Computed values

Compound	Space group	System	Theory	Remark	Result
ordered Cd0.25Hg0.25Zn0.5S	P-42m	under +5.4% shear between [110] and [001]	SOGGA	-	energy relative to the unstrained structure 6.534 meV/atom; shearing stress (τ) 1.781 GPa
HfSnO4	Cmmm	at 6 GPa	DFT-PBEsol	without LO-TO splitting	top zone-centre optical mode 795 cm⁻¹
bismuth selenochloride	Pmmn	-	rVV10	-	enthalpy of formation -0.70 eV/atom
BaMnSn	P4/nmm	-	DFT (LDA)	doubtful: it includes the strain energy of another functional's geometry	enthalpy of formation -0.09 eV/atom